First-principles data

| Formula | Space group | Case | Functional | Remark | Isotropic hfcc a(³¹P) [MHz] | b(³¹P) (A∥ = a + 2b) [MHz] |
|---|---|---|---|---|---|---|
| zinc-blende GaP | F-43m | Hf on Ga's site, charge -1, spin 1, about C3v symmetry, nucleus: P with 3 Ga at 2.34 Å and 1 Hf at 2.49 Å, 2.49 Å from the atom with the most spin | PBEsol on HSE06 geometries | the isotropic part lacks core polarization; in a test radical the isotropic part was over 25% off the all-electron value | -24.8 | -0.62 |